tetragonal Pt₄Cu₃Al (I4/mmm, #139) (+2% biaxial (001) strain at constant perpendicular cell length) was studied in AM05, where its density of states within about 0.2 eV of the Fermi level equals 0.395 states/eV per atom. CaRhC (P42/mmc) was studied in SevenNet-l3i5 (machine-learned potential) (remark: doubtful: it relaxed to a cell whose proportions differ from the given one's by over 8%), where its lowest optical phonon at the zone centre (negative if imaginary) equals -49.80 cm⁻¹.